According to r2SCAN meta-GGA, BaMn2As2 [No. 139] has a magnetization M of 0.00 μ_B/atom.
According to GGA-PBEsol, Cs2Rb4O [I41/acd] has a magnetization M of 0.00 μ_B/atom.
According to r²SCAN+rVV10, TlNdTe2 [R-3m] (remark: 4f moments left out) has a magnetization M of 0.00 μ_B/atom.
At the r2SCAN meta-GGA level, TaW3Si8 [No. 123] shows a magnetization M of 0.00 μ_B/atom.